DFT results

SG4 predicts that Ba2SrWSe6 (C2/m) has a V/N of 29.0 Å^3/atom.